First-principles data

With r2SCAN, we obtain for YSc$_2$Mg [No. 123] an average Bader volume of Y of 25.2 Å³, an average Bader volume of Sc of 24.6 Å³ and an average Bader volume of Mg of 28.8 Å³.
Calculations on Na$_3$ScCr$_2$S$_6$ [No. 12] with HSE06 yield a calculated minimum direct band gap of 2.84 eV.
With r2SCAN+rVV10, we obtain for La3Ag3Bi4 [I-43d] a 5d orbital population per La atom (occupied states) of 2.1, an occupied La 5d band center relative to the valence band maximum of -2.10 eV, a 4f orbital population per La atom (occupied states) of 0.2, an occupied La 4f band center relative to the valence band maximum of -1.36 eV, a 4d orbital population per Ag atom (occupied states) of 9.7 and an occupied Ag 4d band center relative to the valence band maximum of -5.20 eV.
Calculations on TaVC$_2$ [No. 166] with r2SCAN yield a color coordinate L* of 73, an a* value of 1, a CIELAB yellow-blue coordinate b* of 5 and a CIELAB chroma C* of 5.
Calculations on CaMg(HAsO$_4$)$_2$·2H$_2$O [No. 2] with HSE06 yield a calculated minimum direct band gap of 6.22 eV and a calculated SOC-corrected band gap of 6.16 eV.
With r2SCAN, we obtain for Mg$_2$CoSi$_2$ [No. 12] an average Mg Bader charge of 1.60 e, an average Co Bader charge of -1.04 e and an average Si Bader charge of -1.08 e.
Calculations on Fe(BF$_4$)$_3$ [No. 176] with r2SCAN+U+rVV10 yield a conduction-band density-of-states effective mass of 38 m_e, an electron effective density of states (Nc) at 300 K of 5.9e+21 cm^-3, a gap to the next-higher conduction band in the same spin channel of 0.00 eV, a hole effective mass m$_h$* of 32 m_e, a m$_{dh}$* of 13 m_e and a hole effective density of states (Nv) at 300 K of 1.1e+21 cm^-3.
With r2SCAN, we obtain for FeNi$_{12}$Rh$_5$ [No. 65] a net spin moment of 0.9 μB/atom.
Calculations on C12H6Li2O4 [P21/c] with r2SCAN yield a bandgap (r2SCAN, SOC not included) of 2.65 eV.
With r2SCAN, we obtain for ZrTa2Ga2 [P4/mbm] a 4d orbital population per Zr atom (occupied states) of 3.0, a barycentre of the filled part of the Zr 4d band referenced to the Fermi energy of -1.59 eV, a 5d orbital population per Ta atom (occupied states) of 4.1, a barycentre of the filled part of the Ta 5d band referenced to the Fermi energy of -1.77 eV, a 4s orbital population per Ga atom (occupied states) of 1.0 and a barycentre of the filled part of the Ga 4s band referenced to the Fermi energy of -7.10 eV.
With r2SCAN, we obtain for A15 Ti$_3$Pd a Ti 3d partial density of states at the Fermi level per eV per Ti atom of 0.94 and a Pd 4d partial density of states at the Fermi level per eV per Pd atom of 0.15.
Calculations on CrZr$_2$S$_4$ [No. 12] with r2SCAN (remark: metallic, and in good metals electrons carry most of the heat) yield an electronic thermal conductivity at 300 K from the Wiedemann–Franz law (PBEsol) of 5.2 W/m·K, a K/G of 1.48, a longitudinal sound velocity of 5.42 km/s, a sound velocity v$_T$ (shear mode) of 3.23 km/s, an average speed of sound of 3.58 km/s, a Debye temperature θ$_D$ of 397 K and an amorphous limit of the lattice thermal conductivity of 0.92 W/m·K.